At the rev-vdW-DF2 level, the reaction Mo(PhMe)2* + O* → Mo(cyclo[C(CH2)CHCHCHCHCH])(PhMe)* + OH* on Mo(110) (remark: this method missed its lab check) shows an activation barrier from the separately adsorbed reactants of 1.22 eV. At the RPBE//rev-vdW-DF2 level, the reaction Ru(tmm)(CO)3* + O* → Ru(tmm)(CO)2* + CO2* on Ru(0001) (tmm: trimethylenemethane) (remark: only an estimate, as no saddle converged) shows an activation barrier from the separately adsorbed reactants of 1.56 eV.